Calculated properties

half-Heusler TaPtGa | DD-RSH-CAM | calculated direct gap Eg,dir 1.161 eV
LaCu2BiO2Se2 in P4mm | r2SCAN meta-GGA | calculated direct gap Eg,dir 0.478 eV